Calculated properties

Within r2SCAN+rVV10, YGe$_3$ (010) (Cmcm) with an Ir (110) (Fm$\bar{3}$m) overlayer is found to have a W$_{sep}$ of 4.87 J/m², a shortest distance across the interface of 2.53 Å and a work function of the film minus that of the substrate of 2.37 eV.

the PbHfO$_3$/LaSc$_{0.25}$Y$_{0.75}$O$_3$ heterojunction grown on BaSnO$_3$(001) was studied in a dielectric-dependent hybrid + spin-orbit coupling (remark: this method failed a lab check: barrier for electrons), where its barrier height for electrons going from the first layer to the second layer equals 2.63 eV.

Within r2SCAN+rVV10 with HSE06 band edges, the InGaN$_2$ (010) (Pmc2$_1$) [wurtzite (10-10)]/AlGa$_3$N$_4$ (010) (Cm) [wurtzite (11-20)] heterointerface is found to have a barrier height for holes going from the film to the substrate of 0.358 eV and a barrier height for electrons going from the substrate to the film of -1.78 eV.

Sn$_2$Cd$_4$Sr (space group P4$_2$/mnm, tetragonal) was studied in DFT (r2SCAN), where its D$_{calc}$ equals 6.91 g/cm^3, its energy above the convex hull of competing phases equals 53 meV/atom, its cohesive energy E$_c$ equals 2.03 eV per atom and its DOS at E$_F$ equals 0.37 per eV per atom.

Cmcm TiSi2(010) on I-42m Zr3GeO8(001) was studied in r2SCAN+rVV10, where its shortest distance across the interface equals 1.95 Å and its interface dipole equals -0.0593 eV.

Within r2SCAN+rVV10, WSe$_2$ (0001) (P6$_3$/mmc) with a ZnSe (100) (F$\bar{4}$3m) overlayer, lattice match 2 is found to have a W$_{sep}$ of 0.318 J/m², a shortest distance across the interface of 2.91 Å and an interface dipole of 0.503 eV.

zinc-blende ZnSe (space group F-43m) was studied in an estimate of the branch point (r2SCAN), where its E$_{CNL}$ − E$_V$ equals 1.27 eV.

Within r2SCAN+rVV10, monolayer MoSSe (S side down) on ZrSiSe is found to have an unrelaxed separation energy per unit area of 0.297 J/m², an equilibrium interlayer distance d$_{eq}$ of 3.34 Å, a contact work function of 4.92 eV and a ΔE$_{vac}$ on adding the sheet of -0.601 eV.

Fm-3m Mg2Sn(110) on P42/mnm SnO2(100), fit 2 was studied in r2SCAN+rVV10, where its W$_{sep}$ equals 1.90 J/m², its shortest distance across the interface equals 1.93 Å and its interface dipole equals -1.93 eV.

I4/mcm Ta5Ge3(110) on R-3c GaF3(01-12) was studied in r2SCAN+rVV10 (remark: this method failed a lab check: work of separation), where its W$_{sep}$ equals 1.69 J/m².

Within r2SCAN+rVV10, Ga$_2$O$_3$ (0001) (R$\bar{3}$c) with a V$_2$C (010) (Pbcn) overlayer is found to have a shortest distance across the interface of 1.87 Å and an interface dipole of -0.221 eV.

CuInS$_2$ (101) (I$\bar{4}$2d) with a CsICl$_2$ (11$\bar{2}$0) (R$\bar{3}$m) overlayer, lattice match 2 was studied in r2SCAN+rVV10, where its W$_{sep}$ equals 0.265 J/m², its shortest distance across the interface equals 2.65 Å and its interface dipole equals -1.26 eV.

The (010) surface of CuGe2As3 (space group Cc) was studied in r2SCAN+rVV10, where its E$_{surf}$ equals 0.87 J/m².

Within r2SCAN+rVV10, AgGaTe$_2$ (101) (I$\bar{4}$2d) with a BP (110) (F$\bar{4}$3m) overlayer is found to have a W$_{sep}$ of 0.713 J/m², a shortest distance across the interface of 2.10 Å and an interface dipole of 0.240 eV.

NbCuTe$_2$ (space group P6$_3$mc, hexagonal) was studied in DFT (r2SCAN), where its bulk modulus B$_0$ equals 84 GPa.

Within r2SCAN+rVV10, a bilayer with CaI$_2$ on top of PtSSe is found to have an interlayer binding energy per unit area of 10.1 meV/Å², a van der Waals gap of 3.71 Å and an interface dipole of -0.104 eV.

the MoS$_2$ (0001) (P6$_3$/mmc)/BiOBr (001) (P4/nmm) heterointerface was studied in r2SCAN+rVV10 with HSE06 band edges, where its barrier height for holes going from the film to the substrate equals 1.94 eV and its barrier height for electrons going from the substrate to the film equals 0.595 eV.

AlNi on amorphous Al2O3 was studied in DFT (r2SCAN) (remark: a learned potential made the glass; this method failed a lab check: effective work function on HfO₂), where its effective gate work function φ$_m$,eff equals 3.81 eV.

Within DFT (r2SCAN), ZnC$_4$O$_4$·2H$_2$O (space group C2/c, monoclinic) is found to have an electronic part of the relative permittivity at the r²SCAN level of 2.84.

PtF$_4$ (010) (Fdd2) with an InTaO$_4$ (010) (P2/c) overlayer was studied in r2SCAN+rVV10, where its W$_{sep}$ equals 0.453 J/m², its shortest distance across the interface equals 2.28 Å and its interface dipole equals -2.28 eV.

the PbBi$_2$S$_4$ (100) (Pnma)/CdS (0001)A (P6$_3$mc) heterointerface was studied in r2SCAN+rVV10 with HSE06 band edges, where its barrier height for holes going from the film to the substrate equals 0.158 eV and its barrier height for electrons going from the substrate to the film equals -0.751 eV.

Within r2SCAN+rVV10 with HSE06 band edges, MgI2 on GeH (remark: this method failed a lab check: barrier for holes) is found to have a barrier height for holes going from the bottom layer to the top layer of 1.63 eV.

SrTiN$_2$ (001) (P4/nmm) with a CoGa (110) (Pm$\bar{3}$m) overlayer was studied in r2SCAN+rVV10 (remark: this method failed a lab check: work of separation), where its W$_{sep}$ equals 0.796 J/m².

Within r2SCAN+rVV10, BaTiO$_3$ (100) (P4mm) with a SnF$_4$ (001) (I4/mmm) overlayer is found to have a W$_{sep}$ of 0.587 J/m², a shortest distance across the interface of 2.19 Å and an interface dipole of 0.755 eV.

Fm-3m BaO(100) on Pm-3m KMgF3(100) was studied in r2SCAN+rVV10, where its W$_{sep}$ equals 1.95 J/m², its shortest distance across the interface equals 2.04 Å and its interface dipole equals -1.22 eV.

Pmn21 Ag3PS4(100) on C2/m CuNbO3(110) was studied in r2SCAN+rVV10, where its W$_{sep}$ equals 0.835 J/m², its shortest distance across the interface equals 2.13 Å and its interface dipole equals -0.787 eV.

Within r2SCAN+rVV10 with HSE06 band edges, the OsP$_2$ (010) (Pnnm)/MoTe$_2$ (0001) (P6$_3$/mmc) heterointerface is found to have a barrier height for holes going from the film to the substrate of -0.310 eV and a barrier height for electrons going from the substrate to the film of -0.142 eV.

BaHfN$_2$ (001) (P4/nmm) with a Cu (100) (Fm$\bar{3}$m) overlayer, lattice match 2 was studied in r2SCAN+rVV10, where its shortest distance across the interface equals 3.14 Å and its interface dipole equals 2.44 eV.

Within DFT (r2SCAN), AlPtMn (space group P6$_3$/mmc, hexagonal) is found to have a D$_{calc}$ of 10.30 g/cm^3, an energy above the convex hull of competing phases of -14 meV/atom, a cohesive energy E$_c$ of 5.00 eV per atom and a DOS at E$_F$ of 0.31 per eV per atom.

Within DFT (r2SCAN), Ni$_{16}$MgY$_2$ (space group R3m, rhombohedral) is found to have a ΔE$_f$ of -0.19 eV per atom.

Within DFT (r2SCAN), CaSi on Si(001) is found to have an interfacial energy γ of 0.583 J/m².

Fm-3m Au(111) on C2/c Nb2O5(100) was studied in r2SCAN+rVV10 (remark: this method failed a lab check: work of separation), where its W$_{sep}$ equals 0.608 J/m².